At the r2SCAN level, WSiC₂ in P6₃mc shows a total magnetic moment per atom of 0.00 Bohr magnetons per atom.
At the r2SCAN level, ZnCsF₃ in P6₃/mmc shows a total magnetic moment per atom of 0.00 Bohr magnetons per atom.
According to HSE06, zinc-blende ZnSe in F-43m has a total magnetic moment per atom of 0.00 Bohr magnetons per atom.
At the r2SCAN level, Al₃Ga₃SrBa₃O₁₂Te in R3c shows a total magnetic moment per atom of 0.00 Bohr magnetons per atom.
According to r2SCAN+rVV10, VCs₃Te₃S in Pnma has a total magnetic moment per atom of 0.00 Bohr magnetons per atom.
According to rev-vdW-DF2, TaSe₂ in R-3m has a total magnetic moment per atom of 0.00 Bohr magnetons per atom.
At the r2SCAN+U level, MnF₂ in C2/m (remark: the magnetic order is undecided) shows a total magnetic moment per atom of 0.00 Bohr magnetons per atom.
At the r2SCAN level, IrRhO₄ in Cmmm shows a total magnetic moment per atom of 0.00 Bohr magnetons per atom.